First-principles data

With DD-PBE0 on HSE06 geometries, we obtain for the Hf–vacancy complex (HfGe–VO) in quartz-type GeO$_2$ (charge +1, spin 1/2, about C1 symmetry, nucleus: Ge with 3 O at 1.77 to 1.78 Å, with the most spin) (remark: this charge is never the stable one) a C$_Q$(⁷³Ge) of -9.87 MHz and a ∫(ρ↑ − ρ↓) dV over the atom's Voronoi cell of 0.632 electrons.